Simulation summary

vdW-DF predicts that Y2InGaAl3N7 (Cm) (remark: doubtful: it includes the strain energy of another functional's geometry) has an excess enthalpy over a mechanical mixture of Cm In3GaAl3N7 and Cm Y3GaAl3N7 of 0.553 meV atom⁻¹.